Simulation summary

* reaction Ru(chd)(CO)* → Ru(CO)* + chd* on Al/Ru-terminated RuAl(110), chd: 1,3-cyclohexadiene: RPBE//rev-vdW-DF2 (remark: the saddle has no imaginary mode on a rigid slab; close to its periodic image, so may depend on the cell's size; DFT didn't follow the whole path) intrinsic activation energy of the surface step, from the adsorbed reactant 1.40 eV
* reaction Hf(NH2)Cp2Cl* → HfCp2(NH)Cl* + H* on Hf/N-terminated HfN(100): rev-vdW-DF2 (remark: this method missed its lab check) intrinsic activation energy of the surface step, from the adsorbed reactant 1.47 eV
* the reaction Al(N(CH3)2)2(iPr-amd)* → Al(N(CH3)2)2* + iPr-amd* on Al-terminated NiAl(100), iPr-amd: N,N'-diisopropylacetamidinate: rev-vdW-DF2 (remark: this method missed its lab check) intrinsic activation energy of the surface step, from the adsorbed reactant 0.72 eV, TS energy vs. gas-phase reactant -2.28 eV
* reaction Hf(CH3O)(MeCp)2(CH3)* → Hf(CH3O)(MeCp)(CH3)* + (MeCp)* on Si-terminated HfSi(210) (axes b < c < a): r2SCAN+rVV10//rev-vdW-DF2 (remark: the same calculation in rev-vdW-DF2 missed its lab check; DFT didn't follow the whole path) intrinsic activation energy of the surface step, from the adsorbed reactant 1.06 eV, TS energy vs. gas-phase reactant -1.02 eV
* reaction Cu(dmap)2* → Cu(dmap)* + dmap* on Al/Cu-terminated θ-CuAl2(101), dmap: 1-dimethylamino-2-propoxide: RPBE//rev-vdW-DF2 (remark: a bond is so stretched that an adsorbate may be little more than its pieces; it probably has a faster way to split) intrinsic activation energy of the surface step, from the adsorbed reactant 0.31 eV
* reaction Co(acac)2* → Co(acac)* + acac* on Co/Si-terminated CoSi(100) precovered with 14.1 Si per nm², 1.56 nm² cell, acac: acetylacetonate: RPBE//rev-vdW-DF2 (remark: the surface itself rearranges; an adsorbed state may be short-lived; DFT didn't follow the whole path; the reactant is unbound in this method, so this means little) intrinsic activation energy of the surface step, from the adsorbed reactant 0.52 eV
* CH2CCHCCH* → CH2CCHC* + CH* step on the ScSi(010) slab with Sc and Si in its terminating layer (bulk axis order c < a < b): rev-vdW-DF2 (remark: this method missed its lab check) intrinsic activation energy of the surface step, from the adsorbed reactant 1.13 eV, TS energy vs. gas-phase reactant -2.49 eV
* bond scission of adsorbed Al(CH3)2F that gives Al(CH3)2* and F* on platinum (111): RPBE//rev-vdW-DF2 (remark: a bond is so stretched that an adsorbate may be little more than its pieces; the barrier may be far too high, as the path may not begin at the reactant's lowest pose; a reactant or product has no intact minimum) intrinsic activation energy of the surface step, from the adsorbed reactant 1.50 eV
* surface reaction SiH3Cl* → SiH2Cl* + H* on silicon-terminated CoSi2(111) precovered with 0.7 iPr-dad/nm², 1.49 nm² cell, iPr-dad: 1,4-diisopropyl-1,4-diazabutadiene: r2SCAN+rVV10//rev-vdW-DF2 (remark: the same calculation in rev-vdW-DF2 missed its lab check on clean surfaces' barriers; the saddle is mainly another motion than the bond's breaking; DFT didn't follow the whole path) intrinsic activation energy of the surface step, from the adsorbed reactant 0.23 eV, reverse reaction barrier with respect to separately adsorbed products 1.65 eV, TS energy vs. gas-phase reactant -0.16 eV
* reaction Ir(cod)(Cp)* → Ir(Cp)* + cod* on Ir(211) precovered with 5.5 H per nm², 1.82 nm² cell, cod: 1,5-cyclooctadiene: RPBE//rev-vdW-DF2 (remark: an adsorbate's ring lies on the surface, and has nearly left its metal; the barrier may be far too high, as the path may not begin at the reactant's lowest pose; DFT didn't follow the whole path; the reactant is unbound in this method, so this means little) intrinsic activation energy of the surface step, from the adsorbed reactant 0.21 eV
* bond scission of adsorbed CH3N(CH3)CH2CH(O)N(CH3)CH3 that gives CH3N(CH3)CH(O)CHN(CH3)CH3* and H* on cobalt (0001): RPBE//rev-vdW-DF2 intrinsic activation energy of the surface step, from the adsorbed reactant 1.59 eV
* SiHCl3* → SiCl3* + H* on Mo3Si(110), Si-terminated, 3.7 N(CH3)2 nm⁻² precoverage, slab area 1.35 × 10⁻¹⁴ cm² per cell: optB88-vdW//rev-vdW-DF2 (remark: the same calculation in rev-vdW-DF2 missed its lab check on clean surfaces' barriers; the layer rearranges into a higher form than its reference, and a lower one may exist; the search may have missed a lower arrangement of the layer) intrinsic activation energy of the surface step, from the adsorbed reactant 0.54 eV
* the reaction cyclo[CCHCHCHCHCH]* → cyclo[CCCHCHCHCH]* + H* on Si/Ti-terminated Ti5Si3(0001): optB88-vdW//rev-vdW-DF2 (remark: the same calculation in rev-vdW-DF2 missed its lab check; the program warned about an electronic state) intrinsic activation energy of the surface step, from the adsorbed reactant 0.65 eV
* the reaction PtCl2(CO)2* → PtCl2(CO)* + CO* on Si-terminated PtSi(011) (axes b < a < c) precovered with 15.8 Si per nm², 1.58 nm² cell: RPBE//rev-vdW-DF2 (remark: the surface itself rearranges; an adsorbed state may be short-lived; the search may have missed a lower arrangement of the layer; only an estimate, as no saddle converged) intrinsic activation energy of the surface step, from the adsorbed reactant 0.37 eV
* RhCl(CO)2(a) → RhCl(CO)(a) + CO(a) on boron-precovered rhodium (211) at 10.3 B nm⁻², slab area 1.07 × 10⁻¹⁴ cm² per cell: rev-vdW-DF2 (remark: this method missed its lab check on clean surfaces' barriers; it may split as it lands) intrinsic activation energy of the surface step, from the adsorbed reactant 0.21 eV
* the reaction SiH3Cl* → SiH2Cl* + H* on Si-terminated tetragonal MoSi2(112) precovered with 5.6 I per nm², 1.24 nm² cell: optB88-vdW//rev-vdW-DF2 (remark: the same calculation in rev-vdW-DF2 missed its lab check on clean surfaces' barriers; the surface itself rearranges; the layer rearranges into a higher form than its reference, and a lower one may exist; the search may have missed a lower arrangement of the layer) intrinsic activation energy of the surface step, from the adsorbed reactant 1.26 eV, TS energy vs. gas-phase reactant 0.97 eV
* decomposition of surface-bound MoCl4 to surface-bound MoCl3 and Cl on Mo(110) with 3.6 coadsorbed C2H5 per nm², slab area 1.12 × 10⁻¹⁴ cm² per cell: r2SCAN+rVV10//rev-vdW-DF2 (remark: the same calculation in rev-vdW-DF2 missed its lab check on clean surfaces' barriers; it may split as it lands; further bonds break past the saddle) intrinsic activation energy of the surface step, from the adsorbed reactant 0.33 eV
* cleavage of hydrogen from surface-bound CH3CHCH2, with CH2CHCH2 and H both staying adsorbed, on Ni2Al3(10-11) terminated by aluminum: rev-vdW-DF2 (remark: this method missed its lab check) intrinsic activation energy of the surface step, from the adsorbed reactant 1.02 eV, TS energy vs. gas-phase reactant -0.55 eV
* SiH3Cl* → SiH3* + Cl* on NbSi2(10-12), Si-terminated, 3.9 N(CH3)2 nm⁻² precoverage, slab area 1.53 × 10⁻¹⁴ cm² per cell: rev-vdW-DF2 (remark: this method missed its lab check on clean surfaces' barriers; an adsorbed state may be short-lived; the layer rearranges into a higher form than its reference, and a lower one may exist; only an estimate, as no saddle converged) intrinsic activation energy of the surface step, from the adsorbed reactant 0.21 eV
* *SiCl3CH3 → *CH3 + *SiCl3 on the Si-terminated (110) facet of Mo5Si3: rev-vdW-DF2 (remark: this method missed its lab check; a lower path, on which other bonds change too, may exist; only an estimate, as no saddle converged) intrinsic activation energy of the surface step, from the adsorbed reactant 1.28 eV, TS energy vs. gas-phase reactant 0.86 eV
* ZrHBr3* dissociation to ZrBr3* + H* on the (110) face of Al-terminated D0₂₃ (ZrAl3-type) ZrAl3: rev-vdW-DF2 (remark: this method missed its lab check) intrinsic activation energy of the surface step, from the adsorbed reactant 0.66 eV
* reaction Ru(CH2CHCHCH2)(PhEt)* → Ru(CH2CHCHCH)(PhEt)* + H* on Ru(0001) precovered with 7.5 H per nm², 1.59 nm² cell, PhEt: ethylbenzene: RPBE//rev-vdW-DF2 (remark: a bond is so stretched that an adsorbate may be little more than its pieces; the barrier may be far too high, as the path may not begin at the reactant's lowest pose) intrinsic activation energy of the surface step, from the adsorbed reactant 0.87 eV
* the reaction dmap* → CH3N(CH3)CH2C(CH3)O* + H* on Ni-terminated δ-Ni2Si(100) (axes b < a < c) precovered with 15.3 Si per nm², 1.05 nm² cell, dmap: 1-dimethylamino-2-propoxide: optB88-vdW//rev-vdW-DF2 (remark: the same calculation in rev-vdW-DF2 missed its lab check on clean surfaces' barriers; a structure isn't fully relaxed) intrinsic activation energy of the surface step, from the adsorbed reactant 2.09 eV, E_TS(covered) − E_TS(clean), both relative to the gas phase 0.85 eV
* reaction NiCp(NO)* → Ni(NO)* + (Cp)* on Si-terminated NiSi2(111) precovered with 7.8 H per nm², slab area 1.15 × 10⁻¹⁴ cm² per cell: RPBE//rev-vdW-DF2 (remark: the layer rearranges into a higher form than its reference, and a lower one may exist; the path may rise further; only an estimate, as no saddle converged; the reactant is unbound in this method, so this means little) intrinsic activation energy of the surface step, from the adsorbed reactant 1.43 eV